DFT results

r2SCAN+rVV10 run on monoclinic TlHI₂ (space group C2/c) finished: ρ = 5.228 g/cm³, average distance from each atom to its closest neighbor = 2.197 angstrom, lattice parameter a = 10.70 angstrom, unit cell dimension b = 5.876 angstrom, c = 10.25 angstrom, lattice parameter β (conventional cell) = 115.0 °
DFT (r2SCAN) run on HfZr4Au (space group P4/mmm) (remark: without LO-TO splitting) finished: ω_max(Γ) = 186 1/cm